* a-InGaZnO4 at a low density of 4.75 g/cm³, O atom (neighbours Zn at 2.03 Å (which has 5 O), In at 2.04 Å (4 O), In at 2.13 Å (5 O); 2.52 Å from the defect) at an O vacancy (charge +2; the missing O was bonded to 3 In; nearest metals In at 2.2 Å, In at 2.3 Å, In at 2.6 Å, Ga at 3.3 Å and Zn at 3.7 Å): r2SCAN meta-GGA (remark: such values missed their lab check; a learned potential made the glass; includes a lasting rearrangement of the glass) ¹⁷O quadrupole coupling C_Q (eQV_zz/h) 6.51 MHz, asymmetry parameter of the nuclear quadrupole interaction 0.39